1. Ba3SrNiO5 (P4/nmm): r²SCAN+U minimum optical vibrational frequency 34 1/cm